Simulation summary

monoclinic Cu₂Eu₂CaO₆ (C2/c) by r2SCAN+U -> nearest-neighbour Cu–O distance 1.92 Å, nearest-neighbour Eu–O distance 2.28 Å, nearest-neighbour Ca–O distance 2.32 Å